Simulation summary

Within HSE, C on Si's site next to Mg on Si's site in 4H-SiC in P63mc (4H polytype, charge 0, spin 1, on the hexagonal site of Si and the quasi-cubic site of Si, about C1 symmetry, nucleus: C with 3 Si at 1.82 to 1.83 Å and 1 Mg at 2.09 Å, 3.12 Å from the atom with the most spin) (remark: the ground state is unsure) is found to have a smallest-magnitude principal value of the ¹³C hyperfine tensor of -0.33 MHz, a middle principal component of the carbon-13 HFC tensor (ordered by magnitude) of 0.52 MHz, a ¹³C hyperfine principal value A_zz (largest in magnitude) of 22.6 MHz and a core spin-polarisation contribution to the ¹³C Fermi contact term of -8.88 MHz.